4H-SiC, pair made of a substitutional vanadium impurity at the silicon site and a substitutional boron impurity at the silicon site, 4H polytype, charge -1, spin 1/2, on the hexagonal site of Si and the quasi-cubic site of Si, about C1 symmetry, nucleus: C with 3 Si at 1.87 to 1.88 Å and 1 V at 2.02 Å, 2.02 Å from the atom with the most spin / DD-PBE0 on HSE06 geometries / isotropic ¹³C hyperfine coupling a -17.8 MHz / axial ¹³C hyperfine coupling b (A∥ = a + 2b) 0.80 MHz / net spin on the atom (in its Voronoi cell) -0.006 electrons
C [Fd-3m], beryllium-vacancy complex, charge -1, spin 1/2, about Cs symmetry, nucleus: C with 3 C at 1.51 to 1.53 Å and 1 Be at 1.74 Å, 4.02 Å from the atom with the most spin / PBEsol on HSE06 geometries / isotropic ¹³C hyperfine coupling a 43.8 MHz / axial ¹³C hyperfine coupling b (A∥ = a + 2b) 10.1 MHz / net spin on the atom (in its Voronoi cell) 0.085 electrons